Simulation summary

r2SCAN run on Cu-Bi compound Cu3Bi in Pmmn finished: formation energy = 0.2 eV per atom
LDA run on Sn2SSe in R3m finished: formation energy = -0.4 eV per atom
GAM run on scandium indium gallium nitride Sc2InGa2N5 in P-1, P-1-ordered, unlike-pair fraction 56% (remark: doubtful: it includes the strain energy of another functional's geometry) finished: formation energy = -0.2 eV per atom
rVV10 run on CdSnSeTe in Amm2 finished: formation energy = -0.2 eV per atom
PBEsol run on Mn-Fe-Pd-Ni compound MnFePd3Ni3 in C2/m finished: formation energy = -0.1 eV per atom
r2SCAN run on Co-Cu compound Co3Cu8 in C2/m (remark: doubtful: it includes the strain energy of another functional's geometry) finished: formation energy = 0.1 eV per atom
TPSS run on Sn5Se4Te in I4/mmm finished: formation energy = -0.4 eV per atom
LDA run on Ti2CoPt2Si4 in P-3m1 finished: formation energy = -0.7 eV per atom
mBEEF run on Zr4S4Se3Te in P3m1 (remark: doubtful: it includes the strain energy of another functional's geometry) finished: formation energy = -1.5 eV per atom
RPA@r2SCAN run on Mo-Pt compound MoPt4 in R-3m finished: formation energy = -0.1 eV per atom
AM05 run on WInO4 in Cmmm (remark: doubtful: it includes the strain energy of another functional's geometry) finished: formation energy = -1.8 eV per atom
GAM run on tetragonal SrSnO3 in I4/mcm finished: formation energy = -2.0 eV per atom
HSE06 run on platinum sulfide Pt3S4 in C2/m (remark: doubtful: it includes the strain energy of another functional's geometry) finished: formation energy = -0.2 eV per atom
r2SCAN-L run on silver tin bismuth telluride Ag2SnBiTe4 in Imma, Imma-ordered, unlike-pair fraction 62% (remark: doubtful: it includes the strain energy of another functional's geometry) finished: formation energy = -0.1 eV per atom
PBEsol run on cadmium tin arsenide CdSn2As2 in R-3m finished: formation energy = -0.1 eV per atom
vdW-DF3-opt1 run on MgIn2GeN4 in Pmm2 (remark: doubtful: it includes the strain energy of another functional's geometry) finished: formation energy = -0.2 eV per atom
LDA run on Hg3Cd5S7Se in P3m1 (remark: doubtful: it includes the strain energy of another functional's geometry) finished: formation energy = -0.5 eV per atom
SCAN+rVV10 run on C5RuSe5 in C2/c (remark: doubtful: it includes the strain energy of another functional's geometry) finished: formation energy = 1.1 eV per atom
r2SCAN run on Mg-Pt-Ga compound Mg2Pt2Ga in Immm finished: formation energy = -0.8 eV per atom
PET-OMat-S (machine-learned potential) run on TiMoSiC3 in P3m1 finished: formation energy = 0.1 eV per atom
r2SCAN run on Ba-Pd-Ga compound Ba2PdGa3 in Fmmm finished: formation energy = -0.6 eV per atom
SOGGA run on Hf-Ag-Pd-Cu compound Hf4Ag3PdCu4 in Cmmm (remark: doubtful: it includes the strain energy of another functional's geometry) finished: formation energy = -0.2 eV per atom
PBEsol run on Zn2Hg3S2Te3 in Cm finished: formation energy = -0.3 eV per atom
r2SCAN run on calcium iron oxide CaFe7O12 in Im-3 (remark: not the ground state; doubtful: it includes the strain energy of another functional's geometry) finished: formation energy = -1.6 eV per atom
r2SCAN run on copper mercury aluminum sulfide Cu2HgAl2S5 in Cm finished: formation energy = -0.8 eV per atom
vdW-DF-C09 run on GaAl6Sb4As3 in R3m (remark: doubtful: it includes the strain energy of another functional's geometry) finished: formation energy = -0.2 eV per atom
PET-OMat-S (machine-learned potential) run on yttrium scandium zinc nitride Y3Sc3Zn2N2 in R-3m finished: formation energy = -0.9 eV per atom
PBEsol run on platinum nickel sulfide PtNi3S6 in R-3, R-3-ordered, unlike-pair fraction 12% finished: formation energy = -0.4 eV per atom
SevenNet-l3i5 (machine-learned potential) run on Ti-Ag-Pt compound Ti3Ag3Pt2 in R-3m finished: formation energy = -0.2 eV per atom
r2SCAN+D3(BJ) run on Mg2In2O3Te2 in P-3m1 finished: formation energy = -1.5 eV per atom
RPA@r2SCAN run on LaV2Si2C in P4/mmm finished: formation energy = -0.6 eV per atom
BEEF-vdW run on RuCoNi2Si8 in R-3m (remark: doubtful: it includes the strain energy of another functional's geometry) finished: formation energy = -0.3 eV per atom